DFT results

With RPBE on r²SCAN geometries, we obtain for interstitial cobalt diffusion in zirconium [P63/mmc] (remark: not checked against measurements; a lower path may be missing) a highest saddle-point energy along the Co diffusion path relative to bulk Co of 1.05 eV.
Calculations on interstitial cobalt diffusion in tantalum [P42/mnm] with optB86b-vdW on r²SCAN geometries (remark: not checked against measurements) yield a highest saddle-point energy along the Co diffusion path relative to bulk Co of 2.27 eV.
Calculations on Cu migration by the interstitial mechanism in HfB2 [P6/mmm] with PBEsol on r²SCAN geometries (remark: not checked against measurements; may not be converged with the cell's size) yield a highest saddle-point energy along the Cu diffusion path relative to bulk Cu of 9.85 eV.
Calculations on interstitial nickel diffusion in zirconium diboride [P6/mmm] with PBEsol on r²SCAN geometries (remark: not checked against measurements; may not be converged with the cell's size) yield a highest saddle-point energy along the Ni diffusion path relative to bulk Ni of 7.35 eV.
Calculations on Ti migration by the interstitial mechanism in WSi2 [I4/mmm] with PBEsol on r²SCAN geometries (remark: not checked against measurements; may not be converged with the cell's size) yield a highest saddle-point energy along the Ti diffusion path relative to bulk Ti of 7.57 eV.
With RPBE on r²SCAN geometries, we obtain for interstitial nickel diffusion in titanium diboride [P6/mmm] (remark: not checked against measurements; may not be converged with the cell's size) a highest saddle-point energy along the Ni diffusion path relative to bulk Ni of 7.27 eV.
With PBEsol on r²SCAN geometries, we obtain for Cu migration by the interstitial mechanism in Hf [P63/mmc] (remark: not checked against measurements; a lower path may be missing) a highest saddle-point energy along the Cu diffusion path relative to bulk Cu of 2.61 eV.
With optB86b-vdW on r²SCAN geometries, we obtain for interstitial manganese diffusion in titanium [P63/mmc] (remark: not checked against measurements) a highest saddle-point energy along the Mn diffusion path relative to bulk Mn of 1.34 eV.
With optB86b-vdW on r²SCAN geometries, we obtain for Cu migration by the interstitial mechanism in Nb [Im-3m] (remark: not checked against measurements) a highest saddle-point energy along the Cu diffusion path relative to bulk Cu of 3.02 eV.
With PBEsol on r²SCAN geometries, we obtain for interstitial platinum diffusion in molybdenum disilicide [I4/mmm] (remark: not checked against measurements; may not be converged with the cell's size) a highest saddle-point energy along the Pt diffusion path relative to bulk Pt of 7.23 eV.
With r2SCAN, we obtain for interstitial lithium diffusion in dititanium nitride [P42/mnm] (remark: not checked against measurements) a highest saddle-point energy along the Li diffusion path relative to bulk Li of 3.63 eV.